DFT results

According to DFT-r2SCAN, rhombohedral AlO3Ti (R3m) has an onset of strong absorption (10 per μm) of 0.895 eV, a reflectance at 589 nm of 14.34 %, a refractive index at 589 nm of 2.219, an extinction coefficient at 589 nm of 0.022, a refractive index at 193 nm of 2.037 and an extinction coefficient at 193 nm of 1.342.
According to DFT-PBEsol, chalcopyrite MgSiAs2 (I-42d) (+0.75% shear strain between [100] and [001]) has an onset of strong absorption (10 per μm) of 2.153 eV, a reflectance at 589 nm of 40.54 %, a refractive index at 589 nm of 4.479, an extinction coefficient at 589 nm of 0.338, a refractive index at 193 nm of 1.268 and an extinction coefficient at 193 nm of 2.527.
At the DFT-HSE06 level, tetragonal F6Sr2Zn (I4/mmm) shows an onset of strong absorption (10 per μm) of 8.265 eV, a reflectance at 589 nm of 3.537 %, a refractive index at 589 nm of 1.463, an extinction coefficient at 589 nm of 0.000, a refractive index at 193 nm of 1.553 and an extinction coefficient at 193 nm of 0.000.
According to r2SCAN+D3(BJ), orthorhombic Al4AsN2P (Pmm2) has an onset of strong absorption (10 per μm) of 1.996 eV, a reflectance at 589 nm of 24.66 %, a refractive index at 589 nm of 2.866, an extinction coefficient at 589 nm of 0.519, a refractive index at 193 nm of 2.057 and an extinction coefficient at 193 nm of 1.723.